DFT results

With HSE, we obtain for CaCu2F8 [I422] a calculated least direct gap of 4.00 eV and a calculated band gap with spin-orbit coupling of 3.83 eV. With r²SCAN, we obtain for LiBF4·H2O [Pnna, #52] a volume of 9.3 Å³/atom. With r2SCAN+rVV10, we obtain for C5H6N6 [P2/c, #13] a mean Bader basin volume (C) of 8.3 Å³, a mean Bader basin volume (H) of 5.5 Å³ and a mean Bader basin volume (N) of 13.9 Å³. Calculations on BaCa(SeO4)2 [R-3, #148] with r²SCAN yield a nearest neighbours (Se–O) of 1.65 Å, a nearest neighbours (Ca–O) of 2.37 Å and a nearest neighbours (Ba–O) of 2.99 Å. Calculations on Co4Zn9 [I-43m] with r²SCAN yield a net magnetic moment of 0.49 μB/atom. Calculations on Ba2TiS4 [P2_1/m, #11] with r2SCAN + SOC yield a valence spin splitting of 0.00 meV, a valence spin splitting coefficient α of 0.00 eV Å, a conduction spin splitting of 0.00 meV and a conduction spin splitting coefficient α of 0.00 eV Å. Calculations on Pd3Au4Zn2 [C2/m, #12] with r²SCAN yield an interband ε2 (3 eV) of 11 and an interband ε2 (5 eV) of 5.3. With r2SCAN+rVV10, we obtain for MgMnSe2 [P-4m2, #115] a log moment slope with log volume of 0.18 and a hydrostatic bulk modulus of 52.6 GPa.